First-principles data

[SevenNet-0 (machine-learned potential)] Sr2Au3Ga6 (P31m), neutral Ga interstitial, 33-atom cell, from the pure elements: defect formation enthalpy ΔHf = 0.57 eV
[PET-OMat-S (machine-learned potential)] URuGa5 (P4/mmm), neutral Ru-on-Ga antisite (11-fold site), 28-atom cell, from the pure elements: defect formation enthalpy ΔHf = 1.44 eV
[SevenNet-0 (machine-learned potential)] CsNaHgTe2 (C2/m), neutral Cs vacancy, 30-atom cell, from the pure elements: defect formation enthalpy ΔHf = 2.26 eV
[r²SCAN+D3(BJ)] TiVInC (P-3m1), Vac_V^{×} center, 32-atom cell, from the pure elements: defect formation enthalpy ΔHf = 3.10 eV
[PET-OMat-S (machine-learned potential)] Ti3AlC (Cmcm), V_Ti^{×} center (15-fold site), 30-atom cell, from the pure elements: defect formation enthalpy ΔHf = 3.91 eV
[HSE] MgHg3Te4 (Pmn21), Te_Hg^{×} center (site 2 of 2), 32-atom cell, from the pure elements: defect formation enthalpy ΔHf = 1.90 eV
[TM] MgZn6Se7 (R3m), V_Se^{×} center (site 2 of 7), 42-atom cell, from the pure elements (remark: doubtful: it includes the strain energy of another functional's geometry): defect formation enthalpy ΔHf = 3.57 eV
[MS1] Pd3Au12In (P4/mmm), V_Pd^{×} center (site 1 of 2), 32-atom cell, from the pure elements (remark: doubtful: it includes the strain energy of another functional's geometry): defect formation enthalpy ΔHf = 0.83 eV
[r²SCAN+D4] BeGaAlTe4 (I-4), Ga_Al^{×} center, 35-atom cell, from the pure elements (remark: doubtful: it includes the strain energy of another functional's geometry): defect formation enthalpy ΔHf = 0.35 eV
[HSE] SnZnO2 (P-1), V_Zn^{×} center (site 1 of 2), 32-atom cell, from the pure elements: defect formation enthalpy ΔHf = 2.13 eV
[r²SCAN+rVV10] RbAg3Te2 (P-3m1), neutral H interstitial, 36-atom cell, from the pure elements (remark: doubtful: it includes the strain energy of another functional's geometry): defect formation enthalpy ΔHf = 1.25 eV
[N12] Sc6Cu2O (P21/c), H_i^{×} center, 36-atom cell, from the pure elements (remark: doubtful: it includes the strain energy of another functional's geometry): defect formation enthalpy ΔHf = -0.47 eV
[LDA] UCoAs2 (P4/nmm), N_i^{×} center, 32-atom cell, from the pure elements (remark: doubtful: it includes the strain energy of another functional's geometry): defect formation enthalpy ΔHf = 0.17 eV
[r²SCAN+rVV10] Ta2Mo2Se5Te3 (P3m1), V_Se^{×} center (site 2 of 5), 36-atom cell, from the pure elements: defect formation enthalpy ΔHf = 3.42 eV
[GGA-PBEsol] LaAg6Al2 (P4/mmm), neutral La vacancy, 36-atom cell, from the pure elements: defect formation enthalpy ΔHf = 4.18 eV
[optB88-vdW] In5Al2P4Sb3 (Cm), V_Sb^{×} center (next to 4 In), 42-atom cell, from the pure elements (remark: doubtful: it includes the strain energy of another functional's geometry): defect formation enthalpy ΔHf = 0.56 eV
[HSE] Ti4Pt3NiGe4 (R3m), V_Ti^{×} center (site 3 of 4), 36-atom cell, from the pure elements: defect formation enthalpy ΔHf = 4.80 eV
[GGA-PBEsol] Cd5Hg2ZnS8 (Cm), neutral Cd vacancy (site 3 of 5), 48-atom cell, from the pure elements: defect formation enthalpy ΔHf = 3.76 eV
[GGA-PBEsol] HfCoNiSi3 (R3m), Co_i^{×} center, 24-atom cell, from the pure elements: defect formation enthalpy ΔHf = -1.04 eV
[LDA] rubidium hexachlorotechnetate(IV) (Fm-3m), V_Tc^{×} center, 36-atom cell, from the pure elements (remark: doubtful: it includes the strain energy of another functional's geometry): defect formation enthalpy ΔHf = 5.39 eV
[GGA-PBEsol] Ta2WCo9 (P4/mmm), V_W^{×} center, 48-atom cell, from the pure elements: defect formation enthalpy ΔHf = 3.73 eV
[r²SCAN] KNaMg2P2 (P4mm), neutral P vacancy (site 1 of 2), 24-atom cell, from the pure elements: defect formation enthalpy ΔHf = 3.85 eV
[optB88-vdW] Sc4InAl2N7 (Cm), neutral In-on-Sc antisite (site 1 of 4), 42-atom cell, from the pure elements (remark: doubtful: it includes the strain energy of another functional's geometry): defect formation enthalpy ΔHf = 5.04 eV
[MACE-MPA-0 (machine-learned potential)] HfRhNi2 (P4/mmm), V_Rh^{×} center, 32-atom cell, from the pure elements: defect formation enthalpy ΔHf = 2.23 eV